First-principles data

PBEsol gives a two-dimensional structure of Sc$_2$As$_2$SeS$_3$Te$_2$ (remark: doubtful: the result may have an error that comes from the set-up or the analysis) an average first-shell bond length around the As site of 2.730 angstrom.
r²SCAN gives NbTaAs$_2$O$_{10}$ (space group Pm) (lattice fixed to that of TaNbV$_2$O$_{10}$) (remark: doubtful: the result may have an error that comes from the set-up or the analysis) an average first-shell bond length around the As site of 1.858 angstrom.
PBE+D3(BJ) gives As$_4$S$_3$Te$_3$ (space group C2/m) (remark: doubtful: the result may have an error that comes from the set-up or the analysis) an average first-shell bond length around the As site of 2.669 angstrom.
PBE gives Sn2HfGeAs4 (space group Cm) an average first-shell bond length around the As site of 2.620 angstrom.